DFT results

formula & symmetry & system & method & remark & result \\
\hline
MgBe₄Te₅ & I4̄m2 & constrained to the Be₄CdTe₅ lattice & HSE & - & calculated smallest direct gap 2.818 eV; hole mass (harmonic mean over directions) 0.377 m_e; median energy of the optical transitions 5.943 eV \\
W2MoVTe8 & P3m1 & -1.5% biaxial strain in the (0001) plane & r2SCAN+rVV10 & doubtful: the gap is so narrow that the bands may be crossed or inverted & calculated band gap 0.08 eV \\